{"formula": "NiSi₂", "sg": "Fm3̄m", "case": "Co diffusion via vacancies, from substitutional Co on the Si sublattice plus an Si vacancy, the most stable pair having Co on an Ni site", "xc": "r2SCAN meta-GGA", "remark": "not checked against measurements; the host rearranges differently round the pair and the lone vacancy", "solute–vacancy binding enthalpy at 0 K (positive when the pair is bound) [eV]": 0.77}
{"formula": "one adsorbed Mg atom on an Cu(111) substrate", "xc": "DFT (PBEsol)", "remark": "the same calculation in r2SCAN+rVV10 missed its lab check on metal adatoms", "adsorption energy relative to the free atom (negative = bound) [eV]": -1.951}
{"formula": "single Cd atom on free-standing ML 1H-MoSe₂ with one empty Se column", "xc": "r2SCAN+rVV10", "remark": "not checked against measurements; assumes that the spin changes freely", "permeation barrier across the sheet, referenced to the landing site [eV]": 2.03}
{"formula": "the fifth transition state in the aqueous cleavage of the Si-N bond of SiF3-NHSiH3 (a cluster model of silicon nitride) by HF2⁻", "case": "6 further explicit waters, etchant at 1 mol/L, associative path; at this point: Si-N breaks and H transfer", "xc": "B3LYP-D4/C-PCM", "d(Si–N) for the bond to the leaving group [angstrom]": 2.955, "modulus of the imaginary frequency ωi [cm-1]": 83}
{"formula": "amorphous In-Zn-O with In:Zn = 5:1", "case": "In atom (with a share of the trapped electrons; neighbours O at 2.04, 2.09 and 2.11 Å; nearest metal In at 2.88 Å; 1.65 Å from the defect) at an O vacancy (charge 0; the missing O was bonded to 3 In; nearest metals In at 1.6 Å, In at 1.7 Å, In at 2.0 Å and In at 3.8 Å)", "xc": "r2SCAN meta-GGA", "remark": "a learned potential made the glass", "increase in s-electron count within the atomic sphere relative to the same atom without the defect": 0.11}
{"formula": "SiC", "sg": "P6₃mc", "case": "WZ, [101̄0] tension, other σij = 0", "xc": "r2SCAN meta-GGA", "Si-C bond length (most elongated bond of this type) under a tensile strain of 0% [angstrom]": 1.882, "Si-C bond length (most elongated bond of this type) under a tensile strain of 1% [angstrom]": 1.893, "Si-C bond length (most elongated bond of this type) under a tensile strain of 2.5% [angstrom]": 1.911, "Si-C bond length (most elongated bond of this type) under a tensile strain of 5% [angstrom]": 1.943, "Si-C bond length (most elongated bond of this type) under a tensile strain of 7.5% [angstrom]": 1.979, "Si-C bond length (most elongated bond of this type) under a tensile strain of 10% [angstrom]": 2.022}
{"formula": "amorphous In-Zn-O with In:Zn = 1:1", "case": "O atom (bonded to 1 In and 3 Zn; 3.73 Å from the defect) at interstitial H (charge +1; as a hydroxyl; nearest metals Zn at 2.3 Å, Zn at 2.3 Å, Zn at 2.6 Å, Zn at 2.9 Å and In at 3.0 Å)", "xc": "LAK on r2SCAN geometries", "remark": "such values missed their lab check; a learned potential made the glass", "oxygen-17 quadrupolar coupling C_Q [MHz]": 2.30}
{"formula": "polar Pca2₁ HfO₂ containing Sc on 6.25% of cation sites together with compensating O-site vacancies on 1.56% of O sites", "case": "biaxially strained (+1%) (001) film, single Hf₃₀Sc₂O₆₃ SQS, coherent polarization reversal through the tetragonal structure", "xc": "r2SCAN+rVV10", "remark": "the tetragonal structure is distorted", "V‡ per cation site [Å³]": 33.72, "theoretical band gap Eg (at the transition state) [eV]": 4.4}
{"formula": "2×1-reconstructed (100) face of silicon with one hydrogen atom chemisorbed on every dimer atom", "case": "band of the bend of CH bonded to two C and Hf (mixed with the C-C stretch of CH bonded to two C and Hf; the 4th highest in wavenumber of 6 such; 2 modes per cell) at the reacting site after the step Si-H* + Hf(MeCp)2Me(OMe) → Si-Hf(MeCp)2(OMe)* + CH4, 1.2 nm² surface cell", "xc": "DFT (PBEsol)", "remark": "not checked against measurements; the product may have lower forms", "per-cell infrared absorption intensity for light polarized normal to the surface [km/mol]": 1.5}
{"formula": "the reaction Ru(C6H6)(chd)* → Ru(C6H6)* + chd* on Al-terminated RuAl(100) precovered with 4.3 C2H5 per nm²", "case": "1.61 nm² cell, chd: 1,3-cyclohexadiene", "xc": "harmonic transition-state theory on rev-vdW-DF2", "remark": "this method missed its lab check on clean surfaces' barriers; only an estimate, as no saddle converged; may be too fast, as any rise to the separated fragments isn't counted", "log10 of the forward rate constant in s⁻¹ at 200 °C": -44.1, "log10 of the forward rate constant in s⁻¹ at 300 °C": -34.5, "log10 of the forward rate constant in s⁻¹ at 400 °C": -27.8, "log10 of the reactive sticking probability at 300 °C, assuming no blocking by the layer": -47.9}
{"formula": "zinc-blende GaP", "sg": "F4̄3m", "case": "P antisite on the Ga site (P_Ga), μ_tot(q = +2) = 0 μB, μ_tot(q = +1) = 1 μB", "xc": "HISS", "offset ΔQ of the potential energy curve minima for charge states +2 and +1 [amu^½ Å]": 3.05, "max. atomic displacement, +2/+1 [angstrom]": 0.30}
{"formula": "lanthanum-doped tetragonal Hf₀.₅Zr₀.₅O₂ (space group P42/nmc) with La on 12.5% of its cation sites and compensating vacancies on 3.12% of its O sites", "case": "+2% biaxial strain relative to the polar phase's (111) plane, lowest-energy orientation for this phase, one Hf₁₄Zr₁₄La₄O₆₂ SQS cell", "xc": "HSE06 on r2SCAN+rVV10 geometries", "remark": "the same calculation in r2SCAN+rVV10 missed its lab check; the polar phase is strongly distorted; the tetragonal cell is distorted, and is tetragonal only on average", "relative energy with respect to the ferroelectric Pca2_1 film [meV per formula unit]": -36.6}